PBEsol gives NbN (niobium nitride) in No. 186 a density of states N(E) averaged over approximately E<sub>F</sub> ± 0.2 eV of 0.300 states/eV per atom and an average band velocity magnitude at E<sub>F</sub> of 3.266 10⁵ m/s.
PBEsol predicts that Sn in Pm-3m (remark: doubtful) has a density of states N(E) averaged over approximately E<sub>F</sub> ± 0.2 eV of 0.572 states/eV per atom and an average band velocity magnitude at E<sub>F</sub> of 13.45 10⁵ m/s.
PBE predicts that ScTaC<sub>2</sub> in No. 194 has a density of states N(E) averaged over approximately E<sub>F</sub> ± 0.2 eV of 0.143 states/eV per atom.
PBEsol predicts that CsYNi<sub>4</sub>As<sub>4</sub> in No. 12 has a density of states N(E) averaged over approximately E<sub>F</sub> ± 0.2 eV of 0.615 states/eV per atom.
vdW-DF predicts that HfTiPtSe<sub>6</sub> in No. 156 has a density of states N(E) averaged over approximately E<sub>F</sub> ± 0.2 eV of 0.193 states/eV per atom.
PBE predicts that ordered Ba<sub>1.5</sub>Sr<sub>0.5</sub>Bi in No. 71 (-1.5% biaxial strain in the (010) plane) has a density of states N(E) averaged over approximately E<sub>F</sub> ± 0.2 eV of 0.506 states/eV per atom, an elastic strain energy of 3.336 meV/atom and an avg. in-plane stress (+ = tension) of -0.759 GPa.
r2SCAN+D3(BJ) gives InBi (indium bismuthide) in No. 129 (+2.4% uniaxial strain along [001]) a density of states N(E) averaged over approximately E<sub>F</sub> ± 0.2 eV of 0.241 states/eV per atom and an average band velocity magnitude at E<sub>F</sub> of 6.830 10⁵ m/s.
LDA predicts that Sn2AsBr in Amm2 (remark: doubtful) has a density of states N(E) averaged over approximately E<sub>F</sub> ± 0.2 eV of 0.141 states/eV per atom.
PBEsol gives TiIrSi<sub>2</sub> in No. 11 (+2% biaxial strain in the (001) plane, other dimensions held) a density of states N(E) averaged over approximately E<sub>F</sub> ± 0.2 eV of 0.546 states/eV per atom, an elastic strain energy of 13.99 meV/atom and an avg. in-plane stress (+ = tension) of 7.862 GPa.
MS2 predicts that CdZrO<sub>3</sub> (cadmium zirconate) in No. 221 (remark: doubtful) has a density of states N(E) averaged over approximately E<sub>F</sub> ± 0.2 eV of 0.057 states/eV per atom.
PBE gives PtRh2Al3 in Cmmm a density of states N(E) averaged over approximately E<sub>F</sub> ± 0.2 eV of 0.264 states/eV per atom, a free-carrier plasma energy averaged over all directions of 5.860 eV and a ρ × λ (directional average) of 12.97 10⁻¹⁶ Ω m².
PBEsol gives NbW in No. 65 a density of states N(E) averaged over approximately E<sub>F</sub> ± 0.2 eV of 0.607 states/eV per atom and an average band velocity magnitude at E<sub>F</sub> of 7.685 10⁵ m/s.
PBEsol gives FeNi in No. 123 (on the lattice of FePd) a density of states N(E) averaged over approximately E<sub>F</sub> ± 0.2 eV of 0.826 states/eV per atom, an average band velocity magnitude at E<sub>F</sub> of 4.078 10⁵ m/s, a spin polarization P close to the Fermi level of -58.45 % and a max. atomic spin moment m<sub>s</sub> of 2.834 μB. Experiment gives unstrained Fe0.5Ni0.5 (alloy, Fm-3m) an ordered moment of 2.54 μB (single crystal, for Fe, 300 K, disordered, neutron scattering).
LDA predicts that CaCdSn<sub>2</sub> in No. 123 (+2.4% biaxial strain in the (001) plane) has a density of states N(E) averaged over approximately E<sub>F</sub> ± 0.2 eV of 0.426 states/eV per atom.
PBEsol gives an ultrathin sheet of HfNbSe<sub>4</sub> (+0.5% uniaxial strain in its plane, at right angles to a shortest lattice vector) (remark: doubtful) a density of states N(E) averaged over approximately E<sub>F</sub> ± 0.2 eV of 0.429 states/eV per atom.
PW91 gives rock-salt scandium nitride in No. 225 a density of states N(E) averaged over approximately E<sub>F</sub> ± 0.2 eV of 0.020 states/eV per atom.
SCAN predicts that Zr2CIn MAX phase in P63/mmc has a density of states N(E) averaged over approximately E<sub>F</sub> ± 0.2 eV of 0.264 states/eV per atom.
PBE predicts that Ta<sub>3</sub>MoO<sub>6</sub> in No. 146 (+1% uniaxial strain along [0001]) has a density of states N(E) averaged over approximately E<sub>F</sub> ± 0.2 eV of 0.532 states/eV per atom.
PBE gives MoCrSi<sub>2</sub> in No. 4 (-1.6% biaxial strain in the (001) plane) a density of states N(E) averaged over approximately E<sub>F</sub> ± 0.2 eV of 0.707 states/eV per atom and a spin polarization P close to the Fermi level of 16.32 %.
PBE predicts that orthorhombic Ag<sub>3</sub>Sn (+1.6% uniaxial strain along [001]) has a density of states N(E) averaged over approximately E<sub>F</sub> ± 0.2 eV of 0.298 states/eV per atom, an elastic strain energy of 0.675 meV/atom and an applied uniaxial stress (σ > 0 for tension) of 0.448 GPa.
AM05 gives HfW<sub>2</sub>MoN<sub>4</sub> in No. 156 (+1.5% shear strain between [1-100] and [11-20]) a density of states N(E) averaged over approximately E<sub>F</sub> ± 0.2 eV of 0.354 states/eV per atom.
optB88-vdW predicts that 1T-palladium diselenide (at 3 GPa) has a density of states N(E) averaged over approximately E<sub>F</sub> ± 0.2 eV of 0.440 states/eV per atom.
revPBE+SOC predicts that Li<sub>3</sub>Zn in No. 225 has a density of states N(E) averaged over approximately E<sub>F</sub> ± 0.2 eV of 0.451 states/eV per atom and an average band velocity magnitude at E<sub>F</sub> of 7.497 10⁵ m/s.
LAK gives A15 Nb<sub>3</sub>Pt (at 4 GPa) a density of states N(E) averaged over approximately E<sub>F</sub> ± 0.2 eV of 1.197 states/eV per atom.